Calculated properties

Formula	Method	Result
As hopping along Se(for Si⁰)-Si³⁺-O at a Si(110)/SiO2 interface, model B (entry 27: Si-Si 2.42 Å, Si-O-Si 133°) at -1.2% strain	r²SCAN (CP2K, relaxed, arrangements: 3, spin orbit: False)	migration barrier 2.38 eV
S for Ge in the film (site 6, with 7 Ti and 2 Si as neighbours) at a contact of amorphous Ti0.62(Si,Ge)0.38 on Si0.5Ge0.5, sample 4	DFT-r2SCAN	volume added by the dopant -2.17 Å³; energy left once the dopant is taken out 0.00056 eV; volume change left once the dopant is taken out, in size 0.049 Å³
Cu Σ13(510) GB (structure 2) with C substituted for Cu at the tight site	r²SCAN (our DFT code, on a learned potential's structure, mesh ang: 32)	segregation energy per defect -0.96 eV; boundary energy 0.59 J/m²
B-on-Si defect in atomic layer 5 (site 2, next to 4 Si atoms) of the Si/amorphous Ti$_{0.50}$Si$_{0.50}$ junction, sample 5	HSE06 (VASP, unrelaxed)	segregation energy from the bulk -0.73 eV; shift of the electron barrier 1.044 eV
B-on-Si defect in atomic layer 2 (site 2, next to 4 Si atoms) of the Si/amorphous Ni$_{0.50}$Si$_{0.50}$ junction, sample 3	DFT-r2SCAN	volume added by the dopant -13.1 Å³; energy left once the dopant is taken out 0.00045 eV; volume change left once the dopant is taken out, in size 0.094 Å³
oxygen on Ru(0001), after 30 L of O2 at 400 K	the mean of r²SCAN and BEEF-vdW	adsorption energy of the last O atoms -1.92 eV; mean O adsorption energy -2.39 eV
Si migration along the Si⁰-Si³⁺-O path at the Si(001)/SiO$_2$ interface (model A, entry 14, Si-Si bond length 2.34 Å, Si-O-Si bond angle 138°)	PET-MAD (a learned potential)	formation energy relative to the atom in crystalline Si 4.00 eV
N jump along Si(+1)-Si(+1)-O in Si(111)/SiO$_2$ interface model B (entry 25: 2.36 Å Si-Si bond, 134° Si-O-Si angle)	HSE06 (VASP, on a learned potential's structure)	migration barrier 5.75 eV
clean Mo Σ3(111) GB	LDA (CP2K, on a learned potential's structure, mesh ang: 28, transmission mesh ang: 130)	specific resistance 0.776 fΩ m²
O migrating along the Si⁰–Si³⁺–O path at the Si(111)/SiO$_2$ interface (model E, entry 50, Si–Si = 2.34 Å, Si–O–Si = 136°)	HSE06 (VASP, on relaxed structures, cutoff ev: 600, fock grid: Normal, force limit: 0.02)	formation energy relative to the atom in crystalline Si -0.78 eV
oxygen on a monolayer of Mo on W(110), after 30 L of O2 at 400 K	kinetic Monte Carlo on the mean of r²SCAN and BEEF-vdW	oxygen coverage 0.79 ML
Se dopant occupying Si site 6 in the amorphous Ti$_{0.50}$Si$_{0.50}$ contact film on Si (wide sample 3, neighboring atoms: 7 Ti and 2 Si)	r²SCAN (VASP, relaxed)	segregation energy from the bulk -1.22 eV; shift of the electron barrier 0.038 eV; volume added by the dopant 7.05 Å³
chemisorbed O on 1 ML of Pt on Cu-covered Pd(111)	RPA (VASP, free layers: 2, k points: 12, layers: 4)	O adsorption energy at 1/4 ML -0.75 eV; O adsorption energy from 1/4 to 1/2 ML -0.15 eV
a Σ5(210) grain boundary in Cu	r²SCAN (CP2K, on a learned potential's structure, mesh ang: 28, transmission mesh ang: 130)	specific resistance 0.144 fΩ m²
O/Re(0001)	r²SCAN (our DFT code, free layers: 2, k points: 12, layers: 4)	O adsorption energy at 1/4 ML -3.84 eV
Sb-on-Si defect in atomic layer 5 (site 1, next to 4 Si atoms) of the Si/amorphous Ti$_{0.50}$Si$_{0.50}$ junction, sample 14	r²SCAN (our DFT code, unrelaxed, k points: 2, spin orbit: False)	segregation energy from the bulk 0.04 eV; shift of the electron barrier -0.787 eV
O/Ta(110)	r²SCAN (VASP, free layers: 2, k points: 12, layers: 4)	O adsorption energy at 1/4 ML -5.25 eV; O adsorption energy from 1/4 to 1/2 ML -5.07 eV; O adsorption energy from 1/2 to 1 ML -4.23 eV
Ga for Si in plane 1 (site 5, with 2 Ti and 3 Si as neighbours) at a contact of amorphous Ti0.50Si0.50 on Si, wide sample 9	HSE06 (VASP, unrelaxed)	segregation energy from the bulk -1.29 eV; shift of the electron barrier 0.088 eV
chemisorbed oxygen on Rh/Ta(110) capped with one monolayer of Ta (-2% strain)	the mean of r²SCAN and BEEF-vdW	O adsorption energy at 1/4 ML -5.10 eV; O adsorption energy from 1/4 to 1/2 ML -4.72 eV; energy of swapping the top two layers under oxygen 1.1 eV/atom
a (10-12) grain boundary in Ru with O in hole 1	DFT-r2SCAN	segregation energy per defect -2.07 eV; boundary energy -0.93 J/m²; excess volume 0.511 Å; specific resistance 0.749 fΩ m²
O/Pd(111) (100 L O$_2$ at 300 K)	kinetic Monte Carlo on r²SCAN (VASP)	oxygen coverage 0.21 ML
B for Si in plane 1 (site 1, with 2 Ge and 2 Si as neighbours) at a contact of amorphous Ti0.50(Si,Ge)0.50 on Si0.5Ge0.5, sample 13	HSE06 with spin–orbit coupling	segregation energy from the bulk -0.7 eV; shift of the electron barrier 0.08 eV
O/Pt(1 ML)/Ru(0001) (1 L O$_2$ dosed at 700 K)	the mean of r²SCAN and BEEF-vdW	adsorption energy of the last O atoms -0.37 eV; mean O adsorption energy -0.31 eV
As for Ge in the film (site 7, with 4 Ti and 1 Ge as neighbours) at a contact of amorphous Ti0.50Ge0.50 on Ge, sample 2	HSE06 with spin–orbit coupling	segregation energy from the bulk -1.55 eV; shift of the electron barrier 0.015 eV